Calculated properties

2H-WTe₂ [P6₃/mmc], atomically thin sheet, thickness 1 layer / vdW-DF-cx / ionization potential: 4.84 eV
orthorhombic tridymite (SiO2) [C2221], (110) surface, 13.1 Å film / HSE06@PBE / ionization potential: 7.78 eV [expt.: SiO2 (amorphous): ionisation energy = 9.4 eV]
hexagonal BN [P6̄m2], atomically thin sheet, 2L / r2SCAN+rVV10 (remark: doubtful) / ionization potential: 6.09 eV
rhombohedral PbCdS₂ [R3̄m], (101̄0) slab, film 3.5 angstroms in thickness / PBE0@PBE / ionization potential: 5.11 eV